{"compound": "Fe₃Ni₂", "space_group": "C2/m, No. 12", "system": "-1.5% uniaxial strain along [001]", "method": "PET-OMat-S (machine-learned potential)", "strain energy [meV/atom]": 2.476, "uniaxial stress (+ tensile, − compressive) [GPa]": -4.822}
{"compound": "ZrMoTe4", "space_group": "P-6m2", "system": "+4.5% biaxial strain in the (0001) plane, other dimensions held", "method": "LDA", "strain energy [meV/atom]": 40.50, "half-trace of the in-plane stress tensor (compression negative) [GPa]": 5.120}
{"compound": "In4SiGe3O14", "space_group": "R-3m", "system": "-3% uniaxial strain along [1-100]", "method": "PET-OMat-S (machine-learned potential)", "strain energy [meV/atom]": 6.090, "uniaxial stress (+ tensile, − compressive) [GPa]": -6.348}
{"compound": "Ti2TaVC4", "space_group": "C2/m", "system": "-3% biaxial strain in the (001) plane", "method": "SevenNet-l3i5 (machine-learned potential)", "strain energy [meV/atom]": 33.40, "half-trace of the in-plane stress tensor (compression negative) [GPa]": -17.94}
{"compound": "NaLaHf₂O₆", "space_group": "I4̄2m, No. 121", "system": "+2% biaxial strain in the (110) plane", "method": "SevenNet-0 (machine-learned potential)", "strain energy [meV/atom]": 11.28, "half-trace of the in-plane stress tensor (compression negative) [GPa]": 6.468}
{"compound": "NaLiTaNbO₆", "space_group": "R3, No. 146", "system": "-1.6% biaxial strain in the (0001) plane", "method": "PET-OMAD-S+D3(BJ) (machine-learned potential)", "strain energy [meV/atom]": 4.080, "half-trace of the in-plane stress tensor (compression negative) [GPa]": -3.849}
{"compound": "Sr₂HfTiO₆", "space_group": "Amm2, No. 38", "system": "+2.4% uniaxial strain along [100], other dimensions held", "method": "PBEsol", "strain energy [meV/atom]": 6.777, "uniaxial stress (+ tensile, − compressive) [GPa]": 7.116}
{"compound": "MgZnO2", "space_group": "P3m1", "system": "+1% biaxial strain in the (11-20) plane", "method": "rigid-ion Morse (force field)", "strain energy [meV/atom]": 1.055, "half-trace of the in-plane stress tensor (compression negative) [GPa]": 1.455}